Computed values

NaTiVF₆ (C2/c); r2SCAN+U; size of the Ti NMR quadrupolar coupling CQ: 47.4 MHz; highest Ti NQR frequency: 10.2 MHz; EFG Vzz (V): 1.08 ×10²¹ V/m²; EFG asymmetry parameter η at the V site: 0.43; size of the V NMR quadrupolar coupling CQ: 1.35 MHz; highest V NQR frequency: 0.285 MHz
La4MgTe7 (Cm); r2SCAN+rVV10; avg. Bader charge (La): 1.73 e; avg. Bader charge (Mg): 1.65 e; avg. Bader charge (Te): -1.23 e